Simulation summary

## BeN2Sr2 (#139)
r2SCAN+rVV10 results
magnetic moment: 0.00 μB/atom

## double perovskite Ba2O6SbSc
r2SCAN results
magnetic moment: 0.00 μB/atom

## Li7Ge2VO10 (Cm)
r2SCAN results
magnetic moment: 0.00 μB/atom

## alpha-CNb2 (#62)
r2SCAN results
magnetic moment: 0.00 μB/atom

## CuHS (#13)
r2SCAN+D4 results
magnetic moment: 0.00 μB/atom

## Ti3O (P6322)
r2SCAN results
magnetic moment: 0.00 μB/atom

## pyrite P2Pt
r2SCAN results
magnetic moment: 0.00 μB/atom

## RbNaZn2Bi2 (P-3m1)
r2SCAN results
magnetic moment: 0.00 μB/atom

## α-Cl2Zn
rev-vdW-DF2 results
magnetic moment: 0.00 μB/atom

## willemite-II N4Si3 (#220)
r2SCAN results
magnetic moment: 0.00 μB/atom

## LiMg2O10Ta3 (#38)
HSE06 results
magnetic moment: 0.00 μB/atom

## CClLuZn (#164)
r2SCAN+D4 results
magnetic moment: 0.00 μB/atom

## Cu2S2Tl (#62)
r2SCAN results
magnetic moment: 0.00 μB/atom

## blue gold (AuIn2)
r2SCAN results
magnetic moment: 0.00 μB/atom

## B6Lu (#221)
r2SCAN results
magnetic moment: 0.00 μB/atom

## Ca3NPt (#63)
r2SCAN+rVV10 results
magnetic moment: 0.00 μB/atom

## Br2Cs3GeI3 (#38)
r2SCAN+rVV10 results
magnetic moment: 0.00 μB/atom

## BaHg2O2 (#12)
r2SCAN+rVV10 results
magnetic moment: 0.00 μB/atom

## HN3Zr4 (#221)
r2SCAN results
magnetic moment: 0.00 μB/atom

## rocksalt LaP
r2SCAN+rVV10 results
magnetic moment: 0.00 μB/atom

## Br3Cl4GaTe (#8)
r2SCAN+D4 results
magnetic moment: 0.00 μB/atom

## HfMoTa (#107)
r2SCAN results
magnetic moment: 0.00 μB/atom

## CsI3Pb (#63)
r2SCAN+rVV10 results
magnetic moment: 0.00 μB/atom

## ILa2Ni2 (#40)
r2SCAN results
magnetic moment: 0.00 μB/atom